crystal	space group	case	method	result
In3Ga3STe5	Cm	freestanding sheet, 1-layer	r2SCAN+D3(BJ)	mean distance to the nearest neighbour 2.597 Å; height between the outermost atoms 5.477 Å; lattice constant a 4.120 Å; lattice constant b 23.96 Å
(101) Ti4CoPd surface	P4/mmm	11.4 Å thick layer	r²SCAN	mean distance to the nearest neighbour 2.558 Å; distance between the film's outermost nuclei 10.44 Å; shortest distance between two atoms 2.266 Å
(11-20) RbScGeBr6 surface	P312	3.5 Å thick layer	PBEsol	mean distance to the nearest neighbour 2.578 Å; distance between the film's outermost nuclei 3.419 Å; shortest distance between two atoms 2.464 Å
(001) Hf5C4N surface	I4/m	9.2 Å thick layer	r²SCAN	mean distance to the nearest neighbour 2.250 Å; distance between the film's outermost nuclei 6.944 Å; shortest distance between two atoms 2.177 Å